Calculations on the hafnium tin vanadium telluride Hf₂SnV₂Te₁₀ [P3̄m1] with DFT-LDA yield a magnetization M of 0.16 μ_B/atom.
Calculations on the Zr-Sc-Ni compound ZrScNi₇ [Cm] with r2SCAN meta-GGA yield a density ρ of 8.035 g cm⁻³, a ⟨d_NN⟩ of 2.443 angstrom, a lattice parameter a of 4.647 angstrom, a b-axis length of 8.125 angstrom, a unit-cell parameter c of 6.216 angstrom and a conventional unit cell angle β of 105.5 deg.
Calculations on CoPt4 [I4/mmm] with r2SCAN+SOC yield a density of states N(E) averaged over approximately E_F ± 0.2 eV of 1.048 states/eV per atom, a maximum atom-resolved spin moment of 2.166 μ_B and a maximum on-site orbital magnetic moment (absolute value) of 0.069 μ_B.
Calculations on the Ti-Mo-Cu compound Ti₆MoCu [Pmmm] with SG4 yield a density of states N(E) averaged over approximately E_F ± 0.4 eV of 1.369 states/eV per atom.
Calculations on the Cu-Zn compound CuZn₇ [Fm3̄m] with SevenNet-0 (machine-learned potential) (remark: without LO-TO splitting) yield a highest-frequency Γ mode without LO–TO splitting of 186 cm-1.
With HSE06 hybrid DFT, we obtain for ordered In₀.₆Al₀.₃Ga₀.₁P [Pm] (-3% biaxial strain in the (100) plane) an effective mass of electrons of 0.38 m0.
With SevenNet-l3i5 (machine-learned potential), we obtain for the Cd-Sc-Zr compound CdSc₂Zr [P4/mmm] a volume per atom of 23.4 A^3/atom.
With rSCAN, we obtain for the Ti-Ir-Cu compound TiIrCu₄ [F4̄3m] (remark: doubtful: it includes the strain energy of another functional's geometry) a formation energy of -0.18 eV/atom.
Calculations on the magnesium nickel oxide Mg₂NiO₃ [Immm] with DFT (PBEsol) yield a maximum atom-resolved spin moment of 1.418 μ_B.
With r2SCAN meta-GGA, we obtain for Pt4CuAl3 [P2/m] a volume per atom of 14.1 A^3/atom.
Calculations on CsRbPdGe2 [P-6m2] with HSE06 hybrid DFT yield an effective mass of electrons of 0.36 m0.
Calculations on the Ta-Ru-Zn compound Ta₃Ru₄Zn [R3̄m] with DFT (PBEsol) (remark: without LO-TO splitting) yield a highest-frequency Γ mode without LO–TO splitting of 220 cm-1.